{"formula": "(031)-oriented Cs₁₂Ag₅BiAuTa₅Te₂₀Se₄ surface", "sg": "No. 22", "xc": "DFT (r2SCAN)", "remark": "perhaps lowered by a distortion", "surface formation energy [J/m^2]": 0.09}